r2SCAN+rVV10 run on amorphous Al2O3 with 7.2 OH per nm², trichloro(propyl)silane adsorbed, 1.11 nm² cell (remark: includes a surface proton's move; one patch of a glass that a learned potential made; the slab has a lower form) finished: change in the cell's dipole moment on adsorption (positive if its positive end points outward) = -0.22 e Å, vibrational zero-point term in the adsorption energy = 0.09 eV, harmonic-limit adsorption entropy at 250 °C, 1 bar = -203 J/(mol K)
r2SCAN+rVV10 run on amorphous MoO3 with an OH density of 4.1 nm⁻², as a model of native Mo oxide, HfI4 adsorbed, 1.46 nm² cell (remark: includes a rearrangement of the surface; one patch of a glass that a learned potential made) finished: change in the cell's dipole moment on adsorption (positive if its positive end points outward) = -0.59 e Å, vibrational zero-point term in the adsorption energy = 0.01 eV, harmonic-limit adsorption entropy at 250 °C, 1 bar = -200 J/(mol K)
r2SCAN+rVV10 run on (110) face of silicon in which every outermost atom carries one hydrogen atom, PCl3 adsorbed, 1.25 nm² cell finished: change in the cell's dipole moment on adsorption (positive if its positive end points outward) = -0.11 e Å, vibrational zero-point term in the adsorption energy = 0.01 eV, harmonic-limit adsorption entropy at 250 °C, 1 bar = -148 J/(mol K)
r2SCAN+rVV10 run on bare TiN(100), pyridine adsorbed, 1.16 nm² cell finished: change in the cell's dipole moment on adsorption (positive if its positive end points outward) = -0.31 e Å, work function change ΔΦ on adsorption = 0.45 eV, vibrational zero-point term in the adsorption energy = -0.04 eV, harmonic-limit adsorption entropy at 250 °C, 1 bar = -192 J/(mol K)
r2SCAN+rVV10 run on amorphous SiO2 with 4.1 OH per nm², benzoic acid adsorbed, 1.45 nm² cell (remark: one patch of a glass that a learned potential made; the slab has a lower form) finished: change in the cell's dipole moment on adsorption (positive if its positive end points outward) = -0.12 e Å, vibrational zero-point term in the adsorption energy = 0.08 eV, harmonic-limit adsorption entropy at 250 °C, 1 bar = -213 J/(mol K)
r2SCAN+rVV10 run on AlN(0001) with three NH2 and one NH3 per four surface Al atoms, bis(dimethylamino)dimethylsilane adsorbed, 1.00 nm² cell (remark: the polar slab has an unscreened field) finished: change in the cell's dipole moment on adsorption (positive if its positive end points outward) = 0.11 e Å, vibrational zero-point term in the adsorption energy = 0.03 eV, harmonic-limit adsorption entropy at 250 °C, 1 bar = -185 J/(mol K)
r2SCAN+rVV10 run on a-HfO2 slab with 6.7 surface OH per nm², butyltrihydroxysilane adsorbed, 1.19 nm² cell (remark: one patch of a glass that a learned potential made) finished: change in the cell's dipole moment on adsorption (positive if its positive end points outward) = 0.17 e Å, vibrational zero-point term in the adsorption energy = 0.08 eV, harmonic-limit adsorption entropy at 250 °C, 1 bar = -238 J/(mol K)
r2SCAN+rVV10 run on bare Si0.5Ge0.5(100), with buckled dimers (p(2×2)), BCl3 adsorbed, 1.22 nm² cell (remark: one random arrangement of the alloy) finished: change in the cell's dipole moment on adsorption (positive if its positive end points outward) = 0.02 e Å, vibrational zero-point term in the adsorption energy = 0.00 eV, harmonic-limit adsorption entropy at 250 °C, 1 bar = -139 J/(mol K)
r2SCAN+rVV10 run on bare Cu(111) surface, tricarbonyl(cycloheptatriene)molybdenum adsorbed, 0.88 nm² cell (remark: the adsorbed molecule has a nearly broken bond) finished: change in the cell's dipole moment on adsorption (positive if its positive end points outward) = 0.37 e Å, work function change ΔΦ on adsorption = -0.75 eV, vibrational zero-point term in the adsorption energy = -0.09 eV, harmonic-limit adsorption entropy at 250 °C, 1 bar = -201 J/(mol K)
r2SCAN+rVV10 run on amorphous Ta2O5 (4.7 OH/nm²) after dissociative adsorption of MoCl5 to MoCl4* and Cl* (one surface O transferred to Mo in the relaxed product), H2 adsorbed, 1.27 nm² cell (remark: one patch of a glass that a learned potential made; the precursor's own reaction is doubtful; the reference surface relaxed to a lower form; the slab has a lower form) finished: change in the cell's dipole moment on adsorption (positive if its positive end points outward) = 0.06 e Å, vibrational zero-point term in the adsorption energy = 0.05 eV, harmonic-limit adsorption entropy at 250 °C, 1 bar = -70 J/(mol K)
r2SCAN+rVV10 run on bare Mo(110) surface, butyltrihydroxysilane adsorbed, 1.12 nm² cell finished: change in the cell's dipole moment on adsorption (positive if its positive end points outward) = 0.61 e Å, work function change ΔΦ on adsorption = -1.01 eV, vibrational zero-point term in the adsorption energy = 0.01 eV, harmonic-limit adsorption entropy at 250 °C, 1 bar = -240 J/(mol K)
r2SCAN+rVV10 run on (0001) surface of β-Si3N4 with 6.0 OH and 6.0 NH groups per square nanometre, HfCl4 adsorbed, 1.50 nm² cell (remark: includes a surface proton's move; the slab has a lower form) finished: change in the cell's dipole moment on adsorption (positive if its positive end points outward) = -0.14 e Å, vibrational zero-point term in the adsorption energy = 0.04 eV, harmonic-limit adsorption entropy at 250 °C, 1 bar = -179 J/(mol K)